Simulation summary

With PET-OMAD-S (machine-learned potential), we obtain for LuRe6Sn6 in P6/mmm (-2.4% biaxial strain in the (0001) plane) a volume of 17.8 A^3/atom.
Calculations on CoCu2 in I4/mmm with PBE yield a density of states within about 0.2 eV of the Fermi energy of 0.793 states/eV per atom, an avg. Fermi velocity vF of 3.600 10⁵ m/s, an electron spin polarization in an energy window around EF of -60.36 % and a largest local magnetic moment (spin contribution) of 1.591 Bohr magnetons.
Calculations on CO2Si2 in I-4m2 with PBE+D3(BJ) (remark: without LO-TO splitting) yield an ω_max(Γ) of 955 cm⁻¹.
Calculations on H2KLiS2 in P-4m2 (at 12 GPa) with PBEsol yield an a-axis length of 4.925 Å, a lattice constant c of 3.306 Å, a calculated density of 2.322 g/cm³, an average nearest-neighbor distance ⟨dNN⟩ of 1.757 Å, a shortest K nearest-neighbour distance of 2.559 Å and a maximum first-shell bond length around potassium of 2.765 Å.
Calculations on LiSi4Sn2 in Amm2 with r²SCAN+rVV10 (remark: doubtful) yield a density of states within about 0.2 eV of the Fermi energy of 0.386 states/eV per atom.
With PBE, we obtain for Ge3S2Se in P-3m1 a Voigt–Reuss–Hill shear modulus of 45.23 GPa, an E_Hill of 108.2 GPa, a single-crystal elastic constant C11 of 120.1 GPa, a single-crystal elastic constant C12 of 26.04 GPa, a single-crystal elastic constant C13 of 36.43 GPa and a single-crystal elastic constant C33 of 97.91 GPa.
With PBEsol, we obtain for Hf3Mo3N8Nb2 in Pm (+3% uniaxial strain along [100]) a density of states within about 0.4 eV of the Fermi energy of 0.398 states/eV per atom, a total energy per atom referenced to zero strain of 10.32 meV per atom and a uniaxial stress σ (positive in tension) of 10.55 GPa.
With PBE+U, we obtain for Al9Gd4In6Zr in R-3m a net magnetization of 0.00 μB/atom.
Calculations on ordered Ge0.2Si0.8 in R-3m (-1% biaxial strain in the (0001) plane) with Tersoff (force field) yield a volume of 20.2 A^3/atom.
Calculations on Al2C4Hf3Ta3 in P3m1 with MACE-MPA-0 (machine-learned potential) yield a single-crystal elastic constant C44 of 112.4 GPa, a ν_VRH of 0.241, a vL (polycrystal) of 5.485 km/s, a S-wave velocity of the polycrystalline material of 3.205 km/s and a Debye temperature from elastic constants of 437.2 K.
With PW91, we obtain for ordered Ge0.5Si0.5O2 in F-43m a theoretical Eg of 4.29 eV.
Calculations on Al2LaO6Y in I-42m with PBE yield a theoretical direct band gap of 3.683 eV.
Calculations on ScZnGaO4 in R3m with MACE-MPA-0 (machine-learned potential) yield a volume of 11.7 A^3/atom.
Calculations on BaHfO6SrTi in F-43m with PET-MAD-S 1.6 (machine-learned potential) yield a volume of 13.3 A^3/atom.
Calculations on Nb2O10TaV in Pm (-2% uniaxial strain along [010]) with r2SCAN yield a maximum first-shell bond length around vanadium of 2.042 Å and an average lateral strain of 0.627 %.
With PBEsol, we obtain for In2Ga3AlSb6 in P3m1 (-0.5% biaxial strain in the (0001) plane) a volume of 30.3 A^3/atom.